Calculated properties

Within r²SCAN, a randomly mixed alloy of AgGa(S1−xSex)2 (x = 0.625) (I-42d, No. 122) is found to have an E_f of -0.57 eV atom⁻¹.
CuCoMnTe3 (P21/m, No. 11) was studied in r2SCAN+rVV10, where its layer thickness z_max − z_min from atomic coordinates equals 3.73 Å, its interlayer spacing in the crystal equals 6.85 Å and its shortest distance between atoms in adjacent layers equals 3.84 Å.